Simulation summary

DFT-r2SCAN run on H_i defect in amorphous In-Ga oxide, cation ratio In:Ga = 1:2, q = +1, H attached to an O that binds In at 2.13 Å, 2.19 Å and 2.30 Å, with the second-nearest O 1.61 Å from H (remark: a learned potential made the glass; this method's wavenumbers just missed their lab check) finished: ν_O-H (harmonic) = 3003 cm⁻¹, length of the O–H bond = 1.000 Å, Bader charge on H = 0.62 e
LAK on r²SCAN geometries run on amorphous In-Zn mixed oxide with a molar In-to-Zn ratio of 1:3, Zn atom (bonded to 4 O; 3.31 Å from the defect) at interstitial H (charge -1; as H on metal; nearest metals Zn at 1.7 Å, Zn at 1.8 Å, Zn at 2.5 Å, Zn at 2.6 Å and Zn at 3.0 Å) (remark: such values missed their lab check; a learned potential made the glass; usually not the lowest form at this charge; includes a lasting rearrangement of the glass) finished: ⁶⁷Zn quadrupolar coupling constant C_Q = 26.0 MHz
scalar-relativistic r²SCAN run on an isolated pair of neutral Na and La atoms, lowest electronic state found finished: energy of the next electron configuration found above the lowest at 0.2 Å separation = 0.31 eV, energy of the next electron configuration found above the lowest at 0.25 Å separation = 0.28 eV, energy of the next electron configuration found above the lowest at 0.3 Å separation = 0.14 eV, energy of the next electron configuration found above the lowest at 0.35 Å separation = 0.45 eV, energy of the next electron configuration found above the lowest at 0.4 Å separation = 0.38 eV, energy of the next electron configuration found above the lowest at 0.45 Å separation = 0.55 eV
DD-PBE0 run on (O2)_i in a-In2O3, at a site beside a void where it rests at charge 0 as a triplet O2 molecule, with O bonded to In at 2.62 Å, In at 2.64 Å, and O bonded to no metal, Fermi level at the conduction band minimum, against O2 gas (remark: a learned potential made the glass; not checked against measurements, and a related check on crystals missed; without dispersion; one site in one model) finished: defect formation energy, q = 0 = 1.42 eV, defect formation energy, q = -1 = 0.71 eV, defect formation energy, q = -2 = 0.45 eV
PBE0-D3(BJ)//ωB97X-D3(BJ) run on gas-phase DEA reaction RhOCl + e⁻ → RhCl + O⁻ (remark: not checked against measurements) finished: thermochemical onset at 0 K = 2.36 eV
HSE06 + Boltzmann transport with a constant mean free path run on cubic La3Pt3Bi4 in I-43d, #220, DFT-r2SCAN optimised crystal structure (remark: not checked against measurements; without dispersion, so weakly bound layers or chains may lie too far apart) finished: three-axis average of the transverse orbital MR at a field-mean free path product of 100 T nm = 4.1 %, three-axis average of the transverse orbital MR at a field-mean free path product of 1000 T nm = 89 %, orbital contribution to the longitudinal magnetoresistance at Bλ = 100 T nm, averaged over x, y and z = 2.3 %, orbital contribution to the longitudinal magnetoresistance at Bλ = 1000 T nm, averaged over x, y and z = 24 %
LAK on r²SCAN geometries run on amorphous 1:4:1 indium-gallium-zinc oxide, O atom (bonded to 2 Ga and 2 Zn; 3.36 Å from the defect) at interstitial H (charge -1; as H on metal; nearest metals In at 1.9 Å, In at 2.0 Å, Zn at 2.8 Å, In at 2.9 Å and Ga at 3.2 Å) (remark: such values missed their lab check; a learned potential made the glass; usually not the lowest form at this charge) finished: oxygen-17 quadrupolar coupling C_Q = -2.09 MHz
DFT-r2SCAN run on SnS-type phase of monolayer SnS, at -2% strain along the zigzag axis with the other axis held, in a form with the cell's two metals shifted opposite ways, on the polar form's lattice (remark: not checked against measurements) finished: relative energy (polar phase set to zero) = 98.10 meV per 4-atom cell
rev-vdW-DF2 run on BH2I adsorbed on Mo(321) (remark: this method missed its lab check on binding energies) finished: harmonic-oscillator adsorption free energy at 10 Pa, 200 °C = -2.09 eV, harmonic-oscillator adsorption free energy at 10 Pa, 300 °C = -1.83 eV, harmonic-oscillator adsorption free energy at 10 Pa, 400 °C = -1.57 eV
r²SCAN+rVV10 run on a 4-atom Sn cluster on Ru(0001), lowest flat-lying form (remark: the program warned about an electronic state) finished: minimum intra-cluster Sn-Sn bond length = 3.08 Å, shortest interatomic distance to Ru in the surface = 2.68 Å, Q_Bader of the cluster = 1.09 e, net spin magnetization of the cluster by Hirshfeld partitioning = 0.0 Bohr magnetons, E_adh (vs. isolated cluster at its as-adsorbed geometry, positive if bound) = 12.49 eV
ωB97M-V//ωB97X-D3(BJ) run on gaseous SiBrI2, name: bromodiiodosilyl radical finished: adiabatic ionization potential = 7.31 eV
DFT-r2SCAN run on cubic Al in Fm-3m, #225, cleavage along the (100) plane, cut across the 1.99 Å interlayer gap finished: energy per unit area to pull the two half-crystals rigidly apart by 1.4 Å = 1.611 J/m², energy per unit area to pull the two half-crystals rigidly apart by 1.9 Å = 1.862 J/m², energy per unit area to pull the two half-crystals rigidly apart by 2.6 Å = 2.041 J/m², energy per unit area to pull the two half-crystals rigidly apart by 3.6 Å = 2.141 J/m², rigid separation energy in the large-separation limit = 2.175 J/m²